DFT-PBE run on ordered Co2Ge0.5Si0.5 (space group #187) finished: density = 8.370 g/cm³, mean distance to the nearest neighbour = 2.328 Å, lattice constant a = 3.944 Å, lattice constant c = 4.956 Å, mean distance from the Co site to its first shell of neighbours = 2.523 Å
revPBE+D3(BJ) run on PbSiAs2 (space group #160) finished: elastic constant C44 = -14.44 GPa
DFT-PBEsol run on Cd5Al3 (space group #38), (001) biaxial strain, ε = -1% finished: density of states within about 0.2 eV of the Fermi level = 0.355 states/eV per atom, energy relative to the unstrained cell = 1.849 meV/atom, mean in-plane stress, positive in tension = -1.232 GPa
DFT-PBE run on sulvanite Cu3NbS4 (space group P-43m), on the lattice of Cu3VS4 finished: static dielectric constant = 7.0